DFT results

Calculations on CdFe2O4 [Imma] (on the lattice of MgFe2O4) with PBEsol yield a mean density of states in a window of roughly ±0.4 eV centred on EF of 0.302 states/eV per atom, a spin polarization near the Fermi level of 25.02 %, an isotropic shear modulus μ (Hill approximation) of 42.91 GPa, a VRH-averaged elastic modulus E of 121.3 GPa, a maximum site-projected spin moment of 3.212 μ_B and a Voigt-Reuss-Hill Poisson ratio ν_VRH of 0.413.

Calculations on Cu2GaFeO4 [P-6m2] with PBEsol yield a mean density of states in a window of roughly ±0.4 eV centred on EF of 0.367 states/eV per atom, a spin polarization near the Fermi level of -91.14 % and a maximum site-projected spin moment of 0.923 μ_B.

With r2SCAN+rVV10, we obtain for YSc5SiSe3S2 [Cm] a mean density of states in a window of roughly ±0.4 eV centred on EF of 0.437 states/eV per atom.

Calculations on IrWO₄ [I4₁md, tetragonal] with vdW-DF-cx yield a mean density of states in a window of roughly ±0.4 eV centred on EF of 0.461 states/eV per atom.

Calculations on MnAu2In [Pmmm] with HSE03 yield a mean density of states in a window of roughly ±0.4 eV centred on EF of 0.308 states/eV per atom and a maximum site-projected spin moment of 4.461 μ_B.

With PBEsol, we obtain for WRhPtPd [P4mm, tetragonal] a mean density of states in a window of roughly ±0.4 eV centred on EF of 0.810 states/eV per atom.

Calculations on Nb₂Cu₃Ir [P6₃/mmc, hexagonal] with LDA yield a mean density of states in a window of roughly ±0.4 eV centred on EF of 0.892 states/eV per atom.

With r2SCAN, we obtain for Sc2Ir11AuIn2 [I4/mmm] (on the lattice of Sc2Pt11AuIn2) a mean density of states in a window of roughly ±0.4 eV centred on EF of 0.903 states/eV per atom.

Calculations on Al₂TaC₂ [C2/m, monoclinic] (C2/m order) with r2SCAN yield a mean density of states in a window of roughly ±0.4 eV centred on EF of 0.277 states/eV per atom and an energy per atom referenced to the C2/c atomic arrangement of 5.166 meV per atom.

Calculations on Hf₆Co₄Cu₅Au [Amm2, orthorhombic] (at 8 GPa) with PBEsol yield a mean density of states in a window of roughly ±0.4 eV centred on EF of 0.714 states/eV per atom.

With r2SCAN, we obtain for CoNiCu3 [Cm] (+1.8% shear strain between [001] and [010]) a mean density of states in a window of roughly ±0.4 eV centred on EF of 0.567 states/eV per atom, a spin polarization near the Fermi level of -49.18 % and a maximum site-projected spin moment of 1.966 μ_B.

With HSE06, we obtain for Ir₂Co₈Ni [C2/m, monoclinic] a mean density of states in a window of roughly ±0.4 eV centred on EF of 0.377 states/eV per atom, a spin polarization near the Fermi level of -33.87 % and a maximum site-projected spin moment of 2.199 μ_B.

Calculations on VAu₂ [Cmcm, orthorhombic] (+3.6% biaxial strain in the (010) plane, other dimensions held) with HSE06 yield a mean density of states in a window of roughly ±0.4 eV centred on EF of 0.358 states/eV per atom.

Calculations on MnRh₅Ga₆ [Immm, orthorhombic] (on the lattice of MnCo5Ga6) with r2SCAN yield a mean density of states in a window of roughly ±0.4 eV centred on EF of 0.267 states/eV per atom.

With BEEF-vdW, we obtain for Hf₃Ge₂SiN₈ [R3m, rhombohedral] a mean density of states in a window of roughly ±0.4 eV centred on EF of 0.113 states/eV per atom.

With HSE06, we obtain for B2Al5As4Bi3 [R3m] (at 4 GPa) a mean density of states in a window of roughly ±0.4 eV centred on EF of 0.093 states/eV per atom.

Calculations on Hf4Ta4MnFe7 [P-43m] with r2SCAN yield a mean density of states in a window of roughly ±0.4 eV centred on EF of 0.559 states/eV per atom, a spin polarization near the Fermi level of 45.55 % and a maximum site-projected spin moment of 1.251 μ_B.

With r2SCAN+D3(BJ), we obtain for Ti₂SnPtSe₈ [P2/m, monoclinic] a mean density of states in a window of roughly ±0.4 eV centred on EF of 0.259 states/eV per atom.

Calculations on VRu₅ZrN₇ [R3m, rhombohedral] with r2SCAN+rVV10 yield a mean density of states in a window of roughly ±0.4 eV centred on EF of 0.530 states/eV per atom, a spin polarization near the Fermi level of 9.64 % and a maximum site-projected spin moment of 1.192 μ_B.

Calculations on cupric oxide [Cmce, orthorhombic] (on the lattice of SnO) with LDA (remark: doubtful: it relaxed to a cell whose proportions differ from the given one's by over 8%) yield a mean density of states in a window of roughly ±0.4 eV centred on EF of 1.258 states/eV per atom and a maximum site-projected spin moment of 0.000 μ_B. In experiments on unstrained CuO (C2/c), the ordered moment is 0.65 μB (for Cu).

With r2SCAN, we obtain for Ca4FeNi2C5 [C2/m] (-3% biaxial strain in the (001) plane) (remark: not the ground state) a mean density of states in a window of roughly ±0.4 eV centred on EF of 0.305 states/eV per atom, a spin polarization near the Fermi level of -39.17 % and a maximum site-projected spin moment of 2.104 μ_B.

Calculations on Sc5NbRu8In2 [P2/m] with N12 yield a mean density of states in a window of roughly ±0.4 eV centred on EF of 0.789 states/eV per atom.

With r2SCAN+SOC, we obtain for Ga₂Sn₄BiAs [Aem2, orthorhombic] (+3.6% biaxial strain in the (001) plane, other dimensions held) a mean density of states in a window of roughly ±0.4 eV centred on EF of 0.149 states/eV per atom.

Calculations on CoRh₃Cu₄Al₈ [Imm2, orthorhombic] with PBEsol yield a mean density of states in a window of roughly ±0.4 eV centred on EF of 0.129 states/eV per atom.